First-principles data

Task: estimate the PBEsol on r²SCAN geometries result for interstitial Pt in amorphous Al2O3 (mean over cells' lowest sites) (remark: not checked against measurements; a learned potential made the glass).
Answer: (2+/0) defect level above the top of the valence band 1.33 eV and (0/1-) defect level above the top of the valence band 3.41 eV